Computed values

HSE06 gives MgSc2O4 (Cmce) a net moment of 0.0 μB/atom.
PBEsol predicts that YTiNi (P4/nmm) has a net moment of 0.0 μB/atom.
r²SCAN, Reuss's bound at 300 K predicts that Ni3In (P63/mmc) has a Reuss bulk modulus at 300 K by r2SCAN of 155.6 GPa.
r²SCAN+rVV10 gives the (100) SrPtSi surface (P2_13, cubic) a work function of 3.4 eV.
r²SCAN+rVV10 predicts that SrNi4Sn2 (I4/mcm) has a volume of 17 Å³/atom.
r2SCAN predicts that the (001) surface of Mn5Sn7 (I4mm) has a surface energy of 0.7 J/m2.
r2SCAN predicts that the (110) tau-MnAl surface has a work function of 4.6 eV.
r²SCAN+U gives the (10-14) O3-type KCrO2 surface an ionization energy of 2.8 eV.